{"formula": "SrSnMoO6", "sg": "P312", "xc": "GGA-PBEsol", "lattice parameter a [Å]": 5.335, "c-axis lattice parameter [Å]": 5.236}
{"formula": "Al₂In₃NAs₄", "sg": "R3m, No. 160", "xc": "GGA-PBEsol", "lattice parameter a [Å]": 4.029, "c-axis lattice parameter [Å]": 49.81, "crystallographic density D_x [g/cm^3]": 5.066, "average nearest-neighbor distance [Å]": 2.410, "shortest nearest-neighbor distance [Å]": 2.156}
{"formula": "ordered In₀.₂₅Ga₀.₇₅Se₀.₅S₀.₅", "sg": "Pm, No. 6", "xc": "PBE+D3(BJ)", "lattice parameter a [Å]": 9.079, "lattice constant b [Å]": 3.754, "c-axis lattice parameter [Å]": 11.80, "crystallographic density D_x [g/cm^3]": 4.649, "average nearest-neighbor distance [Å]": 2.420, "β angle of the conventional unit cell [°]": 104.1}
{"formula": "TiSe₂", "case": "sheet", "xc": "GGA-PBEsol", "lattice parameter a [Å]": 3.461, "out-of-plane distance between the outermost atoms [Å]": 3.116}
{"formula": "ordered Mg₀.₅Zn₀.₅O", "sg": "Cm, No. 8", "case": "Mn_Zn (site 2 of 3), substitution level 1/6", "xc": "GGA-PBEsol", "lattice parameter a [Å]": 16.92, "lattice constant b [Å]": 3.276, "c-axis lattice parameter [Å]": 5.162, "average of the 4 shortest interatomic distances from the doping site [Å]": 2.025, "relative change in volume per atom [%]": 0.768}
{"formula": "ordered Hf₀.₅Ti₀.₅SSe", "sg": "P3̄m1, No. 164", "case": "Nb_Hf, substitution level 1/4", "xc": "PBE+D3(BJ)", "lattice parameter a [Å]": 3.496, "c-axis lattice parameter [Å]": 11.57, "average of the 6 shortest interatomic distances from the doping site [Å]": 2.599, "relative change in volume per atom [%]": -2.335}
{"formula": "NiAs-type BiNi", "case": "Sb_Bi, 25% Sb substitution", "xc": "GGA-PBEsol", "lattice parameter a [Å]": 4.051, "c-axis lattice parameter [Å]": 5.170, "average of the 6 shortest interatomic distances from the doping site [Å]": 2.642, "relative change in volume per atom [%]": -2.679}
{"formula": "SnO2", "sg": "P3221", "xc": "r²SCAN", "lattice parameter a [Å]": 5.275, "c-axis lattice parameter [Å]": 6.246}
{"formula": "ordered Mg₀.₇₅Zn₀.₂₅O", "sg": "Pm3̄m, No. 221", "xc": "GGA-PBEsol", "lattice parameter a [Å]": 4.230}
{"formula": "InGaAl2N4", "sg": "Pm", "xc": "GGA-PBE", "lattice parameter a [Å]": 5.641, "lattice constant b [Å]": 3.245, "c-axis lattice parameter [Å]": 5.659, "crystallographic density D_x [g/cm^3]": 5.007, "average nearest-neighbor distance [Å]": 1.939, "β angle of the conventional unit cell [°]": 109.5}
{"formula": "Co3Ni2Si10", "sg": "R-3m", "xc": "r²SCAN", "lattice parameter a [Å]": 3.765, "c-axis lattice parameter [Å]": 46.32}
{"formula": "Mg2SnSe3", "sg": "Immm", "case": "Ga substituting for Sn, 1 in 5", "xc": "r²SCAN", "lattice parameter a [Å]": 3.986, "lattice constant b [Å]": 5.646, "c-axis lattice parameter [Å]": 12.06, "average of the 6 shortest interatomic distances from the doping site [Å]": 2.853, "relative change in volume per atom [%]": -2.118}
{"formula": "beta-MgAgSb", "sg": "P4/nmm, No. 129", "case": "Bi_Sb, substitution level 1/8", "xc": "GGA-PBE", "lattice parameter a [Å]": 4.464, "c-axis lattice parameter [Å]": 6.920, "average of the 9 shortest interatomic distances from the doping site [Å]": 3.116, "relative change in volume per atom [%]": 0.761}
{"formula": "ordered Sn₁.₅Ge₁.₅N₄", "sg": "R3̄m, No. 166", "case": "Al_Ge (4-fold site), substitution level 1/6", "xc": "GGA-PBEsol", "lattice parameter a [Å]": 6.118, "c-axis lattice parameter [Å]": 15.01, "average of the 4 shortest interatomic distances from the doping site [Å]": 1.944, "relative change in volume per atom [%]": 0.216}
{"formula": "ordered Cd₀.₅Zn₀.₅SnO₃", "sg": "R3, No. 146", "case": "In_Sn (site 1 of 2), substitution level 1/8", "xc": "GGA-PBEsol", "lattice parameter a [Å]": 5.417, "c-axis lattice parameter [Å]": 14.36, "average of the 6 shortest interatomic distances from the doping site [Å]": 2.180, "relative change in volume per atom [%]": 0.205}
{"formula": "IrSn4", "sg": "Ccce", "xc": "GGA-PBEsol", "lattice parameter a [Å]": 6.364, "lattice constant b [Å]": 11.31, "c-axis lattice parameter [Å]": 6.324, "crystallographic density D_x [g/cm^3]": 9.736, "average nearest-neighbor distance [Å]": 2.746, "shortest nearest-neighbor distance [Å]": 2.746}